Simulation summary

## TaSi3C4 in P3m1
PET-OMat-S (machine-learned potential) results
min. optical phonon freq. at Γ (imag. as negative): 90.95 cm-1

## rubidium nickel chloride (RbNiCl3) in P6_3/mmc, under biaxial strain of -3% in the (0001) plane
DFT-PBEsol results
min. optical phonon freq. at Γ (imag. as negative): 44.67 cm-1

## ordered In0.5Al0.5Sb in P-4m2, uniaxial strain ∥ [001]: +1.6%
PBE+D4 results
min. optical phonon freq. at Γ (imag. as negative): 44.69 cm-1

## TiMo in Cmmm, +2% uniaxial strain along [001]
DFT (LDA) results
min. optical phonon freq. at Γ (imag. as negative): 181.0 cm-1

## MoCaBa2O6 in I4/m
DFT-PBE results
min. optical phonon freq. at Γ (imag. as negative): 27.98 cm-1
average electronic part of the relative permittivity: 4.788
mean long-wavelength refractive index: 2.188
birefringence Δn (n_e − n_o): 0.014

## Cs2PtC2 in P-3m1
DFT-PBEsol results
min. optical phonon freq. at Γ (imag. as negative): 27.13 cm-1

## Ga2InSb3 in P3m1
PET-OMAD-S (machine-learned potential) results
min. optical phonon freq. at Γ (imag. as negative): 31.33 cm-1

## Cd4S2SeTe in P4mm
optB88-vdW results
min. optical phonon freq. at Γ (imag. as negative): 23.89 cm-1